First-principles data

compound, symmetry, system, theory, remark, result
RhAl, "Pm-3m, no. 221", "vacancy-mediated tantalum diffusion, on Al's site, paired with a vacancy of Al", DFT (r2SCAN), -, QTAIM (Bader) net atomic charge of Ta at the saddle point 1.52 e; magnetic moment of Ta at the transition state 0 μB; relaxation volume ΔV_rel at the transition state 6.4 Å³; d_min(Ta-Rh) at the TS 2.34 angstrom
"bare cubic TaN(100), distorted", -, "surface Ta atom (bonded to 5 N, and to N of the adsorbate; 0.6 Å below the adsorbate-free surface's top heavy atom; one of 3 alike) beside reacted Sn(NMe2)4 (split into C6H18N3Sn (on Ta) and C2H6N (on Ta)), coverage 0.65 per nm²", r2SCAN on r2SCAN+rVV10 geometries, "the thin slab distorts; the surface is metastable, as it has a lower form; other products may be lower", "ground-state Bader charge of Ta 2.02 e; final-state partial charge on Ta from Bader analysis, including the charge of the core hole 1.51 e; range (max − min) of Ta 4f7/2 shifts over like atoms in the initial-state approximation 0.19 eV"